Simulation summary

VBeSi in #194 was studied in r²SCAN, where its ρ equals 4.30 g/cm^3, its E<sub>hull</sub> (compound itself excluded from the hull) equals 184 meV per atom, its cohesive energy E<sub>c</sub> equals 4.66 eV/atom and its total DOS at the Fermi energy equals 0.43 per eV per atom.
LiCaMgAlS<sub>4</sub> in #7 was studied in GGA-PBEsol, where its ρ equals 2.46 g/cm^3 and its E<sub>hull</sub> (compound itself excluded from the hull) equals 82 meV per atom.
Within r²SCAN, YCo<sub>4</sub>Sn<sub>3</sub>Sb<sub>9</sub> in #146 is found to have a ρ of 7.81 g/cm^3, an E<sub>hull</sub> (compound itself excluded from the hull) of 62 meV per atom and a cohesive energy E<sub>c</sub> of 3.47 eV/atom.
SiBCP in #160 was studied in r²SCAN+rVV10, where its ρ equals 3.09 g/cm^3 and its cohesive energy E<sub>c</sub> equals 5.87 eV/atom.
rubidium metasilicate in #63 was studied in r²SCAN, where its ρ equals 3.72 g/cm^3 and its cohesive energy E<sub>c</sub> equals 4.92 eV/atom.
Within r²SCAN, Rb<sub>2</sub>WO<sub>2</sub>F<sub>4</sub> in #11 is found to have a ρ of 5.10 g/cm^3, an E<sub>hull</sub> (compound itself excluded from the hull) of -71 meV per atom and a cohesive energy E<sub>c</sub> of 4.97 eV/atom.
Within r²SCAN, gallium nitride is found to have a ρ of 6.11 g/cm^3, an E<sub>hull</sub> (compound itself excluded from the hull) of -646 meV per atom and a cohesive energy E<sub>c</sub> of 4.47 eV/atom. In experiments on it, the density is 6.11 g/cm³ and the cohesive energy is 4.48 eV per atom (wurtzite).
Within r²SCAN, cadmium diphosphide in #98 is found to have a ρ of 4.30 g/cm^3, an E<sub>hull</sub> (compound itself excluded from the hull) of 20 meV per atom and a cohesive energy E<sub>c</sub> of 2.80 eV/atom. Measurements on CdP2 (tetragonal) find a density of 4.19 g/cm³.
Within r²SCAN, SmRh<sub>3</sub>O<sub>6</sub> in #12 is found to have a ρ of 7.21 g/cm^3 and an E<sub>hull</sub> (compound itself excluded from the hull) of 54 meV per atom.
Within r²SCAN, InMo<sub>3</sub>Se<sub>6</sub> in #38 is found to have a ρ of 5.67 g/cm^3, an E<sub>hull</sub> (compound itself excluded from the hull) of 109 meV per atom, a cohesive energy E<sub>c</sub> of 4.03 eV/atom and a total DOS at the Fermi energy of 0.49 per eV per atom.
YZrNbB6 in R3m was studied in r²SCAN, where its ρ equals 6.00 g/cm^3, its E<sub>hull</sub> (compound itself excluded from the hull) equals 27 meV per atom, its cohesive energy E<sub>c</sub> equals 6.77 eV/atom and its total DOS at the Fermi energy equals 0.09 per eV per atom.
Y<sub>2</sub>ScH<sub>3</sub>O<sub>3</sub> in #44 was studied in r²SCAN, where its ρ equals 4.43 g/cm^3, its E<sub>hull</sub> (compound itself excluded from the hull) equals 40 meV per atom and its cohesive energy E<sub>c</sub> equals 5.52 eV/atom.
GaAl<sub>2</sub>SI<sub>5</sub> in #2 was studied in r²SCAN, where its ρ equals 3.02 g/cm^3 and its cohesive energy E<sub>c</sub> equals 2.88 eV/atom.
Pb<sub>2</sub>DyTaO<sub>6</sub> in #14 was studied in r²SCAN, where its ρ equals 9.69 g/cm^3.
Within r²SCAN, LiPr<sub>4</sub>Ga<sub>12</sub> in #229 is found to have a ρ of 6.66 g/cm^3, an E<sub>hull</sub> (compound itself excluded from the hull) of 100 meV per atom and a total DOS at the Fermi energy of 0.48 per eV per atom.
PtSnS<sub>4</sub> in #10 was studied in r²SCAN+rVV10, where its ρ equals 5.85 g/cm^3, its E<sub>hull</sub> (compound itself excluded from the hull) equals 7 meV per atom and its cohesive energy E<sub>c</sub> equals 4.15 eV/atom.